crystal  symmetry  system  theory  remark  result
Mn<sub>3</sub>NbZn<sub>8</sub>  P3m1  -  vdW-DF2  -  N(E) within ~0.4 eV of E<sub>F</sub> 0.618 states/eV per atom; DOS spin polarization near E<sub>F</sub> -41.58 %
PbBeSTe  I-4m2  -  DFT-PBEsol  -  mean atomic volume 23.9 A^3/atom
ZnY<sub>2</sub>Pd<sub>3</sub>  P4/mmm  using the MgY<sub>2</sub>Pd<sub>3</sub> cell parameters  r2SCAN+SOC  doubtful: the k-mesh, or the interpolation on it, may be too coarse  N(E) within ~0.2 eV of E<sub>F</sub> 0.512 states/eV per atom
MgCdSn<sub>2</sub>O<sub>4</sub>  Pmm2  -  rev-vdW-DF2  doubtful  hole eff. mass (directional harmonic avg.) 0.855 m_0
BaLiPt  P4/nmm  -  DFT-PBEsol  -  compression modulus 40 GPa
Ti<sub>6</sub>AlSnC<sub>2</sub>  Fm-3m  -  MACE-MPA-0 (machine-learned potential)  -  mean atomic volume 14.7 A^3/atom
MgNbFeAl  F-43m  -  N12  -  mean atomic volume 14.3 A^3/atom
CaMnPH  P6<sub>3</sub>mc  -  DFT-HSE06  not the ground state; doubtful: it includes the strain energy of another functional's geometry  ΔH<sub>f</sub> -0.64 eV atom⁻¹
NiSbO<sub>2</sub>  C222<sub>1</sub>  moments aligned ferromagnetically  DFT-PBEsol  -  ΔH<sub>f</sub> -0.89 eV atom⁻¹
Zr<sub>2</sub>Hf<sub>2</sub>PtSe<sub>10</sub>  P3m1  under uniaxial strain of -0.75% in the [11-20] direction  r2SCAN+rVV10  -  mean atomic volume 24.6 A^3/atom
NaAlAsH  P6<sub>3</sub>mc  -  DFT-PBEsol  -  electron band mass 0.33 m_0
Ti<sub>2</sub>VNi<sub>3</sub>  R-3m  -  DFT-r2SCAN  -  mean atomic volume 12.9 A^3/atom
Co<sub>2</sub>PtFe<sub>4</sub>  I4mm  -  SevenNet-l3i5 (machine-learned potential)  -  mean atomic volume 12.3 A^3/atom
W<sub>2</sub>Co<sub>3</sub>Cu  R-3m  -  DFT-r2SCAN  -  transverse wave speed c<sub>T</sub> in a polycrystalline solid 2.779 km/s; Debye characteristic temperature from elastic data 400.0 K
UPd2Ga2  #139  -  MACE-MPA-0 (machine-learned potential)  -  compression modulus 98 GPa
Ba<sub>4</sub>RhP  C2/m  (001) plane strained biaxially by +1.6%  AM05  -  N(E) within ~0.2 eV of E<sub>F</sub> 0.694 states/eV per atom